Computed values

| Crystal | System | Functional | Remark | Result |
|---|---|---|---|---|
| O_i near the amorphous-Al2O3/β-Ga2O3(-201) heterointerface | 0.7 Å into the β-Ga2O3 from interface 1, bonded to 3 Ga at charge +1, bonded to 3 Ga at charge -2, Fermi level at the VBM of β-Ga2O3, against O2 molecules | r2SCAN | one site in one model; its depth differs with its charge; not checked against measurements | E_f (q = -1) 4.53 eV |
| cyclo[CH(CH3)CH2N(CH3)2SiHO]* on Ni(111) | - | optB88-vdW//rev-vdW-DF2 | the same calculation in rev-vdW-DF2 missed its lab check | formation energy referenced to gas-phase CH4, NH3, SiH4, H2O and H2 1.38 eV |
| Zn_Hf defect near the interface between amorphous HfO2 and the amorphous InGa3Zn2O8 beneath it | depth 2.5 Å in a-HfO2 from interface 2, CN(O) = 6, E_F at the a-InGa3Zn2O8 VBM, chemical potentials from hcp Zn and hcp Hf | HSE06 | one site in one model; not converged with the cell's size; a hybrid's energy for a metal is a doubtful reference; not checked against measurements | E_f (q = -1) 10.38 eV |
| atomic O coadsorbed with 1.2 preadsorbed C6H6 per nm² on Mo(321) | 1.67 nm² surface supercell | rev-vdW-DF2 | this method missed its lab check on clean surfaces | formation energy relative to H2O(g) and H2(g) -1.97 eV |